Calculated properties

indium aluminum chloride (InAlCl6) (C2), sheet, 1-layer; r2SCAN+rVV10; ionisation energy: 8.32 eV
potassium cadmium tin sulfide (K2CdSnS4) (C2), (100) surface, 14.2 Å slab; DFT-LDA; ionisation energy: 5.67 eV
calcium niobium nitride (Ca2NbN3) (C2/c), (001) surface, 10.5 Å slab; vdW-DF3-opt2; ionisation energy: 3.85 eV
In5GaSe3S3 (Cm), sheet, 1-layer; rVV10; ionisation energy: 6.22 eV
Cs2BeO2 (C2/m), (010) surface, 11.7 Å film; r2SCAN meta-GGA; ionisation energy: 3.03 eV
cesium scandium silver fluoride (Cs2ScAgF6) (Fm-3m), (110) surface, 6.3 Å slab; HSE06 hybrid DFT; ionisation energy: 7.60 eV
Ga2SeS (R3m), sheet, 3 layers; PBEsol+D3(BJ)+SOC (remark: doubtful); ionisation energy: 5.17 eV
BaGaSbF (P4/nmm), (100) surface, 9.6 Å slab; r2SCAN meta-GGA; ionisation energy: 3.52 eV